Compound	Symmetry	Method	Computed bandgap [eV]
Cu₂BeSnTe₄	I-42m	HSE06	0.31
CuAu-ordered GaAlAs₂	P-4m2	G0W0 with spin-orbit coupling	2.02
Ba₃Sc₂O₆	I4/mmm	HSE06	3.45
LaNbGe₃	P6₃/mmc	r2SCAN+rVV10	0.00